Calculated properties

- Ga vacancy near the interface of Al2O3 on GaN(0001), in GaN, 1.6 Å from interface 2 (GaN (000-1), N face, against Al<sub>2</sub>O<sub>3</sub>), 4 N neighbours: HSE (remark: one site in one model; not converged with the cell's size; this method missed its lab check) ε(-2/-3) − E<sub>VBM</sub>, GaN 2.62 eV, E<sub>C</sub> − E<sub>t</sub> (-2/-3, GaN) 0.59 eV, defect level (-2/-3) above E<sub>V</sub> of a-Al<sub>2</sub>O<sub>3</sub> 4.08 eV, separation between the amorphous Al<sub>2</sub>O<sub>3</sub> conduction-band edge and the -2/-3 trap level, E<sub>C</sub> − E<sub>t</sub> 1.36 eV